Crystal	Symmetry	System	Theory	Quadrupole coupling eQVzz/h of ²⁵Mg [MHz]	Net spin on the atom (in its Voronoi cell) [electrons]
MgO	Fm-3m, #225	substitutional Na on the Mg site neighboring a Mg vacancy (NaMg–VMg), charge -1, spin 1, about C2v symmetry, nucleus: Mg with 6 O at 2.02 to 2.16 Å, 2.02 Å from the atom with the most spin, mean of 2 alike	PBEsol on HSE06 geometries	3.70	-0.003